{"formula": "amorphous Al₂O₃ surface with an OH density of 7.2 nm⁻²", "case": "reaction O-H* + HfCl4 → O-HfCl3* + HCl at a full inhibitor layer of bis(dimethylamino)dimethylsilane (bound by SiMe2(NMe2)2 + H* → SiC4H12N* + C2H7N; 1.8 per nm²), surface cell area 1.11 nm², p = 10 Pa", "xc": "transition-state theory on optB88-vdW//r2SCAN+rVV10", "remark": "not checked against measurements; a lower path may exist; from a constrained structure, not a true saddle; one patch of a glass that a learned potential made; the slab has a lower form; the top may be a constrained point on the way into the layer; with estimated vibrations", "log10 of the rate constant from the adsorbed state in s⁻¹ at 250 °C": 3.9}
{"formula": "clean TiN(100) surface", "case": "reaction Ru(EtCp)(NC4H4) → Ru(EtCp)* + NC4H4* (Ru(EtCp)(NC4H4) = (ethylcyclopentadienyl)(pyrrolyl)ruthenium) at a full inhibitor layer of butanethiol (bound by BuSH → C4H9S* + ½ H2; 5.6 per nm²), simulation cell cross-section 1.78 nm²", "xc": "optB88-vdW//r2SCAN+rVV10", "remark": "not checked against measurements; from a constrained structure, not a true saddle; its electronic state is in doubt; the inhibitors move aside, over an unknown barrier; the reference layer relaxed to a lower form", "barrier height measured from the adsorbed state [eV]": 6.94}
{"formula": "hydroxylated rutile SnO₂(110) carrying 4.7 terminal OH per nm² and 4.7 bridging OH per nm²", "case": "reaction O-H* + MoCl5 → O-MoCl4* + HCl at a full inhibitor layer of (dimethylamino)trimethylsilane (bound by SiMe3(NMe2) + H* → SiC3H9* + C2H7N; 2.3 per nm²), less one molecule per cell,, surface cell area 1.29 nm², p = 10 Pa", "xc": "transition-state theory on HSE06-D3(BJ)//r2SCAN+rVV10", "remark": "not checked against measurements; sensitive to the slab's thickness; with estimated vibrations", "Arrhenius activation energy E_a with the adsorbed state as initial state, T = 400 °C [eV]": 0.85, "log10 of the rate constant from the adsorbed state in s⁻¹ at 400 °C": 6.9, "lg(k_rev/s⁻¹), T = 400 °C": 3.9, "common logarithm of k_des in s⁻¹ for the volatile product at 400 °C": 13.1, "log10 γ (γ = reaction probability per collision) at 400 °C": 0.0}
{"formula": "bare Ir(111)", "case": "reaction Ru(EtCp)2 → Ru(EtCp)* + EtCp* (Ru(EtCp)2 = bis(ethylcyclopentadienyl)ruthenium) at a full inhibitor layer of aniline (bound by aniline → aniline*; 1.3 per nm²), 1.59 nm² cell, gas at 10 Pa", "xc": "transition-state theory on rev-vdW-DF2//r2SCAN+rVV10", "remark": "not checked against measurements; from a constrained structure, not a true saddle; the top may be a constrained point on the way into the layer; with estimated vibrations", "Arrhenius activation energy E_a with the adsorbed state as initial state, T = 250 °C [eV]": 0.71, "log10 of the rate constant from the adsorbed state in s⁻¹ at 250 °C": 5.9, "lg(k_rev/s⁻¹), T = 250 °C": 0.1, "log10(r_fwd / s⁻¹) per site at 250 °C, reverse reaction neglected": 1.5}
{"formula": "amorphous HfO₂ surface with an OH density of 6.7 nm⁻²", "case": "reaction [C2H5S2]* + HfCl4 → Cl* + [C2H5S2]HfCl3 at a full inhibitor layer of 1,2-ethanedithiol (bound by ethanedithiol + OH* → C2H5S2* + H2O; 3.3 per nm²), simulation cell cross-section 1.19 nm²", "xc": "ωB97M-V//r2SCAN+rVV10", "remark": "not checked against measurements; an unconfirmed saddle; one patch of a glass that a learned potential made", "TS energy relative to separated reactants [eV]": -0.79, "barrier height measured from the adsorbed state [eV]": 0.47}
{"formula": "clean (110) facet of W", "case": "dimethylbis(methylcyclopentadienyl)hafnium adsorbed on a full inhibitor layer of acetylacetone (enol) (bound by Hacac → C5H7O2* + ½ H2; 2.7 per nm²), less one molecule per cell,, simulation cell cross-section 1.48 nm²", "xc": "rev-vdW-DF2//r2SCAN+rVV10", "remark": "not checked against measurements", "molecular E_ads, negative for exothermic adsorption [eV]": -1.23}
{"formula": "wurtzite-structure (B4) CoO(0001) with 5.7 bridging OH per nm², standing in for the native oxide of cobalt", "case": "reaction MoO2Cl2 → MoO2Cl* + Cl* at a full inhibitor layer of aniline (bound by aniline + OH* → C6H6N* + H2O; 3.6 per nm²), less one molecule per cell,, surface cell area 1.40 nm², p = 10 Pa", "xc": "transition-state theory on rev-vdW-DF2//r2SCAN+rVV10", "remark": "not checked against measurements; from a constrained structure, not a true saddle; its electronic state is in doubt; the constraint may raise the top; this method nearly closes the oxide's gap; with estimated vibrations", "Arrhenius activation energy E_a with the adsorbed state as initial state, T = 400 °C [eV]": 0.28, "log10 of the rate constant from the adsorbed state in s⁻¹ at 400 °C": 11.2, "log10 γ (γ = reaction probability per collision) at 400 °C": 0.0}
{"formula": "monoclinic ZrO₂(1̄11), hydroxylated (4.5 bridging OH per nm²)", "case": "tetrakis(dimethylamido)hafnium adsorbed on a full inhibitor layer of acetylacetone (enol) (bound by Hacac + OH* → C5H7O2* + H2O; 3.0 per nm²), less one molecule per cell,, simulation cell cross-section 1.33 nm²", "xc": "r2SCAN+rVV10", "remark": "not checked against measurements; the reference layer relaxed to a lower form", "molecular E_ads, negative for exothermic adsorption [eV]": -1.00}